First-principles data

| compound | system | method | remark | result |
|---|---|---|---|---|
| an isolated pair of neutral Cl and Nb atoms | lowest electronic state found, classical scattering by the repulsive part of the potential, by centre-of-mass energy | scalar-relativistic CCSD(T) | not checked against measurements; less sure, as one determinant describes the pair poorly | momentum-transfer cross section (at 100 eV) 4.00 Å²; momentum-transfer cross section (at 300 eV) 2.43 Å²; momentum-transfer cross section (at 1000 eV) 1.21 Å²; momentum-transfer cross section (at 3000 eV) 0.581 Å² |
| two-atom system of uncharged Mg and Tl in free space | lowest electronic state found, classical scattering by the repulsive part of the potential, by centre-of-mass energy | scalar-relativistic PBE0 | not checked against measurements | momentum-transfer cross section (at 100 eV) 4.07 Å²; momentum-transfer cross section (at 300 eV) 2.48 Å²; momentum-transfer cross section (at 1000 eV) 1.26 Å²; momentum-transfer cross section (at 3000 eV) 0.630 Å² |
| two-atom system of uncharged He and F in free space | lowest electronic state found, classical scattering by the repulsive part of the potential, by centre-of-mass energy | scalar-relativistic MP2 | not checked against measurements | momentum-transfer cross section (at 100 eV) 0.593 Å²; momentum-transfer cross section (at 300 eV) 0.272 Å²; momentum-transfer cross section (at 1000 eV) 0.0911 Å²; momentum-transfer cross section (at 3000 eV) 0.0245 Å² |
| two-atom system of uncharged Cs and Pb in free space | lowest electronic state found, classical scattering by the repulsive part of the potential, by centre-of-mass energy | scalar-relativistic ωB97M-V | not checked against measurements | momentum-transfer cross section (at 100 eV) 6.55 Å²; momentum-transfer cross section (at 300 eV) 4.16 Å²; momentum-transfer cross section (at 1000 eV) 2.39 Å²; momentum-transfer cross section (at 3000 eV) 1.33 Å² |
| two-atom system of uncharged Ne and Bi in free space | lowest electronic state found, classical scattering by the repulsive part of the potential, by centre-of-mass energy | scalar-relativistic ωB97M-V | not checked against measurements | momentum-transfer cross section (at 100 eV) 3.81 Å²; momentum-transfer cross section (at 300 eV) 2.32 Å²; momentum-transfer cross section (at 1000 eV) 1.18 Å²; momentum-transfer cross section (at 3000 eV) 0.578 Å² |
| two-atom system of uncharged Ni and Re in free space | lowest electronic state found, classical scattering by the repulsive part of the potential, by centre-of-mass energy | scalar-relativistic ωB97M-V | not checked against measurements | momentum-transfer cross section (at 100 eV) 4.05 Å²; momentum-transfer cross section (at 300 eV) 2.67 Å²; momentum-transfer cross section (at 1000 eV) 1.57 Å²; momentum-transfer cross section (at 3000 eV) 0.888 Å² |
| two-atom system of uncharged Ir and Hg in free space | lowest electronic state found, classical scattering by the repulsive part of the potential, by centre-of-mass energy | scalar-relativistic ωB97M-V | not checked against measurements | momentum-transfer cross section (at 100 eV) 5.88 Å²; momentum-transfer cross section (at 300 eV) 3.89 Å²; momentum-transfer cross section (at 1000 eV) 2.31 Å²; momentum-transfer cross section (at 3000 eV) 1.35 Å² |
| two-atom system of uncharged Sr and W in free space | lowest electronic state found, classical scattering by the repulsive part of the potential, by centre-of-mass energy | scalar-relativistic r²SCAN | not checked against measurements | momentum-transfer cross section (at 100 eV) 5.03 Å²; momentum-transfer cross section (at 300 eV) 3.25 Å²; momentum-transfer cross section (at 1000 eV) 1.85 Å²; momentum-transfer cross section (at 3000 eV) 1.02 Å² |
| two-atom system of uncharged Br and Pt in free space | lowest electronic state found, classical scattering by the repulsive part of the potential, by centre-of-mass energy | scalar-relativistic PBE0 | not checked against measurements | momentum-transfer cross section (at 100 eV) 4.84 Å²; momentum-transfer cross section (at 300 eV) 3.21 Å²; momentum-transfer cross section (at 1000 eV) 1.84 Å²; momentum-transfer cross section (at 3000 eV) 1.02 Å² |
| two-atom system of uncharged Al and Ti in free space | lowest electronic state found, classical scattering by the repulsive part of the potential, by centre-of-mass energy | scalar-relativistic ωB97M-V | not checked against measurements | momentum-transfer cross section (at 100 eV) 3.17 Å²; momentum-transfer cross section (at 300 eV) 1.75 Å²; momentum-transfer cross section (at 1000 eV) 0.766 Å²; momentum-transfer cross section (at 3000 eV) 0.340 Å² |
| two-atom system of uncharged Ag and Ir in free space | lowest electronic state found, classical scattering by the repulsive part of the potential, by centre-of-mass energy | scalar-relativistic MP2 | not checked against measurements | momentum-transfer cross section (at 100 eV) 5.29 Å²; momentum-transfer cross section (at 300 eV) 3.49 Å² |
| two-atom system of uncharged F and Ti in free space | lowest electronic state found, classical scattering by the repulsive part of the potential, by centre-of-mass energy | scalar-relativistic r²SCAN | not checked against measurements | momentum-transfer cross section (at 100 eV) 2.16 Å²; momentum-transfer cross section (at 300 eV) 1.25 Å²; momentum-transfer cross section (at 1000 eV) 0.615 Å²; momentum-transfer cross section (at 3000 eV) 0.255 Å² |